We ran PET-MAD-S 1.6 (machine-learned potential) on GaMoN2 (No. 156) and found that its atomic volume is 11.6 Å^3/atom.

When In2STe2 (No. 44) is calculated with WC, the calculated electronic band gap is 0.96 eV.

When B4 magnesium selenide (+1.2% biaxial strain parallel to (10-10)) is calculated with PET-MAD-S 1.6 (machine-learned potential), the mean κ_lat (T = 300 K) is 23.12 W/m·K, the phonon thermal conductivity perpendicular to the c-axis at 300 K is 22.13 W/m·K, the lattice thermal conductivity in the c direction at 300 K is 25.12 W/m·K and the orientation-averaged phonon thermal conductivity at 300 K for isotopically pure material is 25.59 W/m·K.

We ran LAK on MgZn2SSe2 (P3m1) (on the lattice of MgCd2SSe2) and found that its calculated electronic band gap is 1.29 eV.

When Rh2SrB2N (No. 139) is calculated with r²SCAN, the ρ0 × λ (∥ c) is 74.97 10⁻¹⁶ Ω m².

We ran r²SCAN on AuPdZr4 (No. 97) and found that its atomic volume is 20.6 Å^3/atom.

We ran r²SCAN+rVV10 on Al6Ga2Fe (No. 189) and found that its net magnetization is 0.04 μB per atom.

We ran HSE06+BSE on CuLi5O4 (No. 12) (-1% biaxial strain parallel to (100)) and found that its binding energy of the lowest zero-momentum exciton is 2.183 eV.

When WScN3 (No. 161) is calculated with GGA-PBEsol (remark: without LO-TO splitting), the ω_max(Γ) is 947 cm⁻¹.

We ran HSE on GaIn2Na3O6 (No. 162) (-2% [0001] uniaxial strain) and found that its calculated electronic band gap is 3.91 eV.

When platinum monogermanide (No. 198) is calculated with DFT-LDA, the mean density of states in a window of roughly ±0.2 eV centred on EF is 0.327 states/eV per atom.

We ran r²SCAN on CuAu-ordered Ga0.5Al0.5N and found that its calculated smallest valence-to-conduction band gap at the same k-point is 3.359 eV.

We ran vdW-DF2 on ordered TiTa0.5Nb0.5C2 (No. 10) and found that its mean density of states in a window of roughly ±0.2 eV centred on EF is 0.347 states/eV per atom.

When MoCu6Al (P4/mmm) is calculated with DFT-LDA, the mean density of states in a window of roughly ±0.2 eV centred on EF is 0.360 states/eV per atom.

We ran r²SCAN on IrSrKH6 (No. 216) (remark: without LO-TO splitting) and found that its ω_max(Γ) is 2039 cm⁻¹.

When SbSO (No. 139) (-2% [110] uniaxial strain) is calculated with r²SCAN, the lowest zone-centre optic mode frequency (negative when imaginary) is -97.62 cm⁻¹.

When yttrium fluorosulfide (No. 62) (-3% biaxial strain parallel to (001)) is calculated with HSE, the calculated electronic band gap is 3.99 eV.

We ran PET-MAD-S 1.6+D3(BJ) (machine-learned potential) on MgBa2F6 (No. 139) (remark: without LO-TO splitting) and found that its ω_max(Γ) is 563 cm⁻¹.

We ran HSE12+SOC on TiNbNi (Fmmm) and found that its mean density of states in a window of roughly ±0.2 eV centred on EF is 0.550 states/eV per atom.

We ran r²SCAN on ZnPtV6 (No. 200) and found that its atomic volume is 13.5 Å^3/atom.

We ran SevenNet-l3i5 (machine-learned potential) on ZrKAsO5 (No. 15) and found that its formation energy per atom is -2.21 eV atom⁻¹.

When SnBaK4Se2Te2 (No. 6) is calculated with r²SCAN, the volumetric mass density is 3.068 g/cm3, the ⟨dNN⟩ is 3.056 Å, the lattice parameter a is 9.555 Å, the cell length b is 4.782 Å, the lattice parameter c is 10.07 Å and the conventional unit-cell parameter β is 103.9 degrees.

When YNiLiSi2 (I-4m2) is calculated with r²SCAN, the lowest zone-centre optic mode frequency (negative when imaginary) is 147.5 cm⁻¹.

We ran GGA-PBEsol on Al6AgBa (No. 123) and found that its formation energy per atom is -0.18 eV atom⁻¹.

When ordered RuTa0.5Nb0.5N2 (No. 156) is calculated with SevenNet-l3i5 (machine-learned potential) (remark: doubtful: it relaxed to a cell whose proportions differ from the given one's by over 8%), the formation energy per atom is -0.31 eV atom⁻¹.

We ran BEEF-vdW on Mo3Nb6ZrHf2 (No. 65) and found that its atomic volume is 18.6 Å^3/atom.

We ran MACE-MPA-0 (machine-learned potential) on Gd6Ga2CO (Fm-3m) and found that its formation energy per atom is -0.98 eV atom⁻¹.

When CoTaSi (No. 63) is calculated with BLYP, the mean density of states in a window of roughly ±0.2 eV centred on EF is 0.610 states/eV per atom.

When IrGaS (Pmn21) is calculated with AM05, the atomic volume is 15.9 Å^3/atom.

When Ge4C (R3m) is calculated with GGA-PBEsol, the formation energy per atom is 0.49 eV atom⁻¹.

We ran GGA-PBEsol on La2CdBaO5 (No. 71) (same cell size and shape as BaMgLa2O5) and found that its lowest zone-centre optic mode frequency (negative when imaginary) is -226.5 cm⁻¹, its average ε∞ is 4.911 and its long-wavelength refractive index n∞ averaged over polarisation directions is 2.216.

We ran GGA-PBEsol on BiSr4Te2Br (No. 139) and found that its formation energy per atom is -1.60 eV atom⁻¹.